crystal & theory & spacing [Å] \\
\hline
Tl(0001) on a SrO-terminated SrTiO$_{3}$(001) (cubic perovskite type) substrate & r²SCAN+rVV10 & 2.96 \\